Compound & Case & Method & Remark & Result \\
\hline
a-InGaZnO₄ (cooling rate 270 K/ps) & In atom (bonded to 5 O; 3.88 Å from the defect) at an O vacancy (charge +2; the missing O was bonded to 3 In; nearest metals In at 2.3 Å, In at 2.5 Å, In at 2.7 Å, In at 3.2 Å and Ga at 3.5 Å) & HSE06 on r²SCAN geometries & such values missed their lab check, which had only other elements; a learned potential made the glass; the sign means little, as η is near 1 & ¹¹⁵In quadrupolar coupling constant C_Q -134 MHz \\
dehydrated a-SiO₂ (strained, exposed Si sites, 1.4 free OH nm⁻²) & surface O atom (bonded to 3 Si; 3.7 Å below the adsorbate-free surface's top heavy atom) beside reacted CO2 (inserted into a surface Si-O bond), coverage 0.69 per nm² & r²SCAN on r²SCAN+rVV10 geometries & one small patch, and a learned potential made the glass; the surface is metastable, as it has a lower form; other products may be lower & Bader effective charge of oxygen in the ground state -1.66 e; Bader charge on O in the core-hole state, including the charge of the hole -0.98 e \\
clean monoclinic HfO₂(001) surface & surface Hf atom (bonded to 6 O, and to O of the adsorbate; 1.1 Å below the adsorbate-free surface's top heavy atom) beside intact adsorbed MeOH, coverage 0.95 per nm² & PBEsol ΔSCF on r²SCAN+rVV10 geometries & its lab check passed, but had no case like this; the surface is metastable, as it has a lower form; its calibration, in a metal, may not carry over; at best metastable, as a reacted form is lower; less sure for a transition metal in a compound & EB(Hf 4f7/2) (adsorbate-free surface E_vac = 0, calibrated to one experimental line) 21.87 eV \\